First-principles data

Formula & Space group & Case & Theory & Remark & Computed band gap [eV] & experimental value \\
\hline
ordered CdS$_{0.8}$Se$_{0.2}$ & R3m & - & B3LYP & - & 1.81 & - \\
Hf2MoSiC4 & P3m1 & +2.25% uniaxial strain along [1-100] & HSE06 & - & 0.00 & - \\
L12 TiRh$_3$ & - & +3% [111] uniaxial strain, lateral dimensions fixed & HSE06 & - & 0.00 & unstrained TiRh3 (Pm-3m): band gap 0 eV (a metal, no gap) \\
Y$_2$Rh$_3$Si & R$\bar{3}$m & - & OFR2 & - & 0.00 & - \\
Rb$_2$SeCl$_4$IBr & I4mm & - & PBEsol & - & 1.68 & - \\
Ta$_2$Si (ditantalum silicide) & P6$_3$/mmc & - & PBEsol & - & 0.00 & Ta2Si (I4/mcm): band gap 0 eV (metallic, no gap) \\
Ti4GaGeN2 & P-6m2 & - & SOGGA11 & - & 0.00 & - \\
BaSr$_3$Ni$_4$Si$_4$ & I4mm & - & HSEsol+SOC & - & 0.00 & - \\
pyrochlore cadmium pyrotantalate & - & - & r2SCAN+D3(BJ)-ATM & - & 2.66 & band gap 3.35 eV \\
Zn4AlGa3P4O4 & P1 & - & HSE06 & - & 2.07 & - \\
Zr$_6$PtSb$_2$ & P$\bar{6}$2m & +2.4% biaxial strain parallel to (11$\bar{2}$0) & MS-B86bl & - & 0.00 & - \\
Ca5B3O9F & Cm & -1.5% uniaxial strain along [010] & PBEsol & - & 4.29 & - \\
PdSnSb$_2$ & Cmmm & - & HSE06 & - & 0.00 & - \\
Zr3N2 & R-3m & - & HISS & - & 0.00 & - \\
BaLaCu2Ge2 & P4mm & - & BEEF-vdW & - & 0.00 & - \\
Ag$_3$BiS$_4$ & I$\bar{4}$2m & - & HSE06 & doubtful & 0.24 & - \\
Ge6SiC & R3m & -0.5% uniaxial strain along [0001] & HSE06 & - & 0.00 & - \\
Au2Al2SSe3 & C2 & - & N12-SX & - & 2.67 & - \\
Al$_2$SnSe & I$\bar{4}$2d & +2% biaxial strain parallel to (110) & HSE06 & - & 1.32 & - \\
In3Al2N2As3 & R3m & on the lattice of In3Al2N2P3 & LDA & - & 0.00 & - \\
Hg$_2$GeSiAs$_4$ & I$\bar{4}$ & +2% [001] uniaxial strain, lateral dimensions fixed & PBEsol+D3 & - & 0.00 & - \\
Ca$_3$Cd$_2$Cu$_2$As$_4$ & P$\bar{3}$m1 & constrained to the Ca$_3$Mg$_2$Cu$_2$As$_4$ lattice & HSE06 & - & 0.95 & - \\
Zr$_2$IrPtCu$_2$Al$_2$ & P$\bar{4}$m2 & - & TM & - & 0.00 & - \\
SrBi$_2$HfO$_6$ & R3 & - & HISS & - & 4.88 & - \\
Ta$_3$Si$_2$ & P4/mbm & - & r²SCAN & - & 0.00 & - \\
Ac$_2$NOCl & I$\bar{4}$m2 & - & HSE06 & - & 1.80 & - \\
cubic Ti6IrBi & #200 & - & r2SCAN+SOC & - & 0.00 & - \\
CaHfAu2 & P4/mmm & - & WC & - & 0.00 & - \\
V6MoRh & Cmmm & - & HSE06 & - & 0.00 & - \\
MgLa$_2$TiO$_6$ & R$\bar{3}$ & - & SOGGA11 & - & 3.40 & - \\
Sc2Zn4AlGa3 & C222 & on the lattice of Y2Zn4AlGa3 & HSE06 & - & 0.00 & - \\
Fe$_3$O$_4$ (ferrosoferric oxide) & Fd$\bar{3}$m & pressure: 5 GPa & LDA & - & 0.00 & - \\